Computed values

LAK on r2SCAN geometries run on amorphous InGaZnO4 (cooled at 270 K/ps), Ga atom (bonded to 4 O; 3.00 Å from the defect) at interstitial H (charge -1; as H on metal; nearest metals Zn at 1.7 Å, In at 1.8 Å, Ga at 3.0 Å, Zn at 3.0 Å and Ga at 3.5 Å) (remark: such values missed their lab check; a learned potential made the glass; usually not the lowest form at this charge) finished: quadrupole coupling C_Q of ⁷¹Ga = 12.1 MHz
r2SCAN+rVV10 run on a-SiO2 with a surface OH coverage of 4.1 per nm², reaction O-H* + RuO4 → O-RuO3(OH)* at a full inhibitor layer of butanoic acid (bound by nPrCOOH + OH* → C4H7O2* + H2O; 3.4 per nm²), less one molecule per cell,, 1.45 nm² cell (remark: one patch of a glass that a learned potential made; the slab has a lower form) finished: Bader charge of the reacting Ru atom at the transition state = 2.47 e